Computed values

At the r2SCAN+rVV10 level, the 8-formula-unit anatase TiO2 cell containing 1 Pb_Ti and 2 F_O (most stable configuration found, cell and ions fully relaxed, P-42m symmetry) (remark: not checked against measurements) shows a share of O in the valence band edge of 0.79, a share of Pb in the valence band edge of 0.14, a share of Ti in the valence band edge of 0.05 and a share of Ti in the conduction band edge of 0.98. At the r2SCAN+rVV10 level, Ca-substituted rutile TiO2 (16-f.u. supercell, 1 Ca_Ti, 1 oxygen vacancy) (lowest arrangement found, stress-free, space group Fmm2) (remark: not checked against measurements; the rutile cell can't hold a distortion that may lower it) shows a share of O in the valence band edge of 0.98, a share of Ti in the conduction band edge of 0.94 and a share of O in the conduction band edge of 0.06. According to r2SCAN+rVV10, rutile-phase TiO2 with 4 substitutional Zr on the Ti sublattice per 8-formula-unit supercell (SQS, no configurational averaging, zero stress, space group: Cm) (remark: not checked against measurements; its symmetry isn't settled) has a share of O in the valence band edge of 0.99, a share of Ti in the conduction band edge of 0.89, a share of O in the conduction band edge of 0.07 and a share of Zr in the conduction band edge of 0.05. At the r2SCAN+rVV10 level, rutile TiO2 with 1 Ge for Ti in 8 formula units (stress-free, space group C2/m) (remark: not checked against measurements) shows a share of O in the valence band edge of 0.98, a share of Ti in the conduction band edge of 0.91 and a share of O in the conduction band edge of 0.06. According to r2SCAN+rVV10, rutile TiO2 ((100) film clamped to the lattice of IrO2, space group Pnn2) (remark: not checked against measurements) has a share of O in the valence band edge of 1, a share of Ti in the conduction band edge of 0.95 and a share of O in the conduction band edge of 0.05. According to r2SCAN+rVV10, NdInO3 perovskite (Pnma symmetry, no applied stress) (remark: not checked against measurements; 4f levels left out) has a share of O in the valence band edge of 0.83, a share of In in the valence band edge of 0.16, a share of In in the conduction band edge of 0.56, a share of O in the conduction band edge of 0.36 and a share of Nd in the conduction band edge of 0.07. At the r2SCAN+rVV10 level, CdSnO3 perovskite (Pnma symmetry, no applied stress) (remark: not checked against measurements) shows a share of O in the valence band edge of 0.88, a share of Cd in the valence band edge of 0.11, a share of O in the conduction band edge of 0.39, a share of Cd in the conduction band edge of 0.33 and a share of Sn in the conduction band edge of 0.29. According to r2SCAN+rVV10, a (111)-oriented SrTiO3/LaAlO3 perovskite superlattice (2 and 2 cation planes in turn, stress-free, space group R3) (remark: not checked against measurements; functionals give different space groups) has a share of O in the valence band edge of 0.96, a share of Ti in the conduction band edge of 0.85 and a share of O in the conduction band edge of 0.09. At the r2SCAN+rVV10 level, SrTiO3 perovskite ((001) film clamped to the lattice of SrMoO3, space group Ima2) (remark: not checked against measurements) shows a share of O in the valence band edge of 0.98, a share of Ti in the conduction band edge of 0.92 and a share of O in the conduction band edge of 0.05. At the r2SCAN+rVV10 level, the anatase modification of TiO2 (I41/amd phase, (001) film, biaxial strain of -1%) (remark: not checked against measurements) shows a share of O in the valence band edge of 0.98 and a share of Ti in the conduction band edge of 0.98. According to r2SCAN+rVV10, Mg-substituted perovskite CaTiO3 (1 Mg on Ca sites per 8 formula units) (stress-free, space group Pm) (remark: not checked against measurements) has a share of O in the valence band edge of 0.96, a share of Ti in the conduction band edge of 0.94 and a share of O in the conduction band edge of 0.05. At the r2SCAN+rVV10 level, the anatase polymorph of TiO2 doped substitutionally with 1 Nd (for Ti) and interstitially with 1 H per 8 formula units (stress-free P1 structure, lowest-energy arrangement identified) (remark: not checked against measurements; 4f levels left out) shows a share of O in the valence band edge of 0.97 and a share of Ti in the conduction band edge of 0.96.